binary-encounter-Bethe (BEB) theory on Hartree-Fock orbitals with an ωB97M-V threshold gives gaseous MeOH (name: methanol) (remark: not checked against measurements) an electron energy at the peak of the ionization cross section of 86 eV.
DFT-r2SCAN predicts that an In atom (bonded to 6 O; to 7 O without the defect; 2.24 Å from the defect) at an O vacancy (charge +2; the missing O was bonded to 4 In; nearest metals In at 2.1 Å, In at 2.2 Å, In at 2.5 Å, In at 2.7 Å and Ga at 3.7 Å) in a-InGaO (In:Ga = 1:1) (remark: such values missed their lab check, which had only other elements; a learned potential made the glass) has a quadrupole coupling C_Q of ¹¹⁵In of -82 MHz and a field-gradient asymmetry η of 0.48.
binary-encounter-Bethe (BEB) theory on Hartree-Fock orbitals with an ωB97M-V threshold gives gaseous BCl2(PH3) (name: dichloro(phosphine)boron) (remark: not checked against measurements) a total electron-impact ionization cross section at 8 eV of 0.323 Å², a total electron-impact ionization cross section at 10 eV of 0.736 Å², a total electron-impact ionization cross section at 12 eV of 1.10 Å², a total electron-impact ionization cross section at 15 eV of 2.52 Å², a total electron-impact ionization cross section at 20 eV of 5.54 Å² and a total electron-impact ionization cross section at 30 eV of 9.61 Å².
DFT-HSE06 gives Au (gold) (remark: not checked against measurements) a product ρλ of resistivity and mean free path (constant mean free path) of 8.57 ×10⁻¹⁶ Ω m².
DFT-HSE06 gives an oxygen divacancy (VO–VO) in monoclinic gallium sesquioxide (on O bonded to 3 Ga at 1.91 Å on average and O bonded to 3 Ga at 1.87 Å on average, magnetization 1 μB per cell at charge +3 and 0 μB per cell at charge +2, not the lowest-energy form at charge +3) (remark: one charge is never the lowest (negative U); the pair isn't bound at some charges; such energies were too low in their lab check) a vertical emission energy if radiative (electron capture at charge +3) of 1.84 eV.
RPBE on r2SCAN+rVV10 geometries gives one Fe atom on free-standing pristine monolayer InSe (remark: not checked against measurements; may not be converged; assumes that the spin changes freely) a barrier to pass through the sheet from its deepest site of 1.18 eV.
HSE06 (partly with r2SCAN force constants) + T-matrix and Boltzmann transport predicts that a Ca-on-Ga substitution (CaGa) in GaAs (gallium monoarsenide) (1E20 defects/cc, defect charge -1, free-carrier scattering off) (remark: the same calculation in r2SCAN missed its lab check on dopants that give free carriers; from a small supercell, whose images affect the defect strongly) has a mean phonon-defect scattering rate from the mass change alone (0.5 THz) of 0.0019 ns⁻¹, a mean phonon-defect scattering rate from the mass change alone (1 THz) of 0.034 ns⁻¹, a mean phonon-defect scattering rate from the mass change alone (1.5 THz) of 0.23 ns⁻¹, a mean phonon-defect scattering rate from the mass change alone (2 THz) of 1.5 ns⁻¹, a mean phonon-defect scattering rate from the mass change alone (3 THz) of 11 ns⁻¹ and a mean phonon-defect scattering rate from the mass change alone (4 THz) of 1.8 ns⁻¹.
r2SCAN-D4//ωB97X-D3(BJ) predicts that the gas-phase reaction Ru(C2H5)Cp(CO)2 + SiH(NH2)3 → RuH(C2H5)(CO)2 + Si(NH2)3(cyclo[CHCHCHCHCH]) (second reactant: a molecular model of a hydride on nitride; surface modeled: silicon nitride) (remark: not checked against measurements; the saddle lies below the separated products; another of the model's groups binds in the highest saddle, which may lie too low) has an activation enthalpy at 298 K (from separated reactants, singlet path) of 138.2 kJ/mol.
r2SCAN+rVV10 predicts that the etch step (*Ge)2(*GeF)SiF + HF(g) → (*Ge)(*GeF)SiF2 + *GeH (HF breaking the Si-Ge back bond; Ge in place of three of the site's Si neighbours) on F-terminated Si(100)-(2×1) (one F per dimer atom) (computational cell spanning 1.18 nm² in the surface plane) has a zero-point correction to the activation barrier (from the adsorbed state) of -0.08 eV, a zero-point correction to the transition-state energy (relative to the separated reactants) of -0.03 eV, a zero-point correction to the adsorption energy before reaction of 0.05 eV and a zero-point correction to the reaction energy (from the separated reactants to the product) of 0.02 eV.
rev-vdW-DF2//r2SCAN+rVV10 predicts that Si2Cl6 adsorbate on a clean TiO2(101) substrate (anatase phase) (coverage 0.86 per nm², reacted: split into SiOCl3 (with O from the surface, unbound), Cl (on Ti) and SiCl2 (on O), 1 Si-Si and 1 Si-Cl bonds opened) (remark: not checked against measurements; electrons probably enter the slab's conduction band, so it's sensitive to the cell and method; other products may be lower) has a reactive adsorption energy from the gas (negative if exothermic) of -1.69 eV.
B3LYP-D4/C-PCM predicts that the second intermediate in the aqueous cleavage of the Si-O bond of Si(OSiH3)3-OH (a cluster model of SiO2) by NH2O⁻ (3 further explicit waters, etchant at 1 mol/L, associative path; at this point: adduct) has a Si-O distance (bond to the leaving group) of 1.769 Å.
ωB97M-V//ωB97X-D3(BJ) gives gaseous NiCl(OH) (name: chloro(hydroxo)nickel) a Ni 3d share of the extra electron's orbital in the relaxed anion of 81 %, a Ni 4s share of the extra electron's orbital in the relaxed anion of 14 % and a root-mean-square radius of the extra electron's orbital in the relaxed anion of 1.1 Å.
ωB97M-V/C-PCM//B3LYP-D4 with no outer waters predicts that the complexation of aqueous [MoO2(OH)2(H2O)] by C2H4O3 to form [MoO2(C2H3O3)(OH)(H2O)] with loss of H2O (ligand, in any protonation state: glycolate) (remark: not checked against measurements, and ωB97M-V/SMD's mean absolute error on binding constants is 8.1 log units) has a log10 of the equilibrium constant at 25 °C of 1.5.
r2SCAN-D4//ωB97X-D3(BJ) predicts that the gas-phase ion-pair formation e⁻ + MoO2Cl(NEtMe) → MoO2(NEtMe)⁺ + Cl⁻ + e⁻ (remark: not checked against measurements) has a thermochemical threshold energy at 0 K of 8.67 eV.
optB88-vdW//rev-vdW-DF2 gives *CH2CH → *C2H2 + *H on NiSi2(111) (Si-terminated) (remark: not checked against measurements) a reaction energy (each species adsorbed separately) of 0.42 eV.
LAK on r2SCAN geometries gives an O atom (bonded to 1 In, 1 Ga and 1 Zn at 1.85 to 2.16 Å) (the higher in coupling of 2 such) in amorphous phase of In-Ga-Zn-O with 3:2:1 cation stoichiometry (pristine, quenched model 1) (remark: such values missed their lab check; a learned potential made the glass) a quadrupole coupling C_Q of ¹⁷O of 5.39 MHz.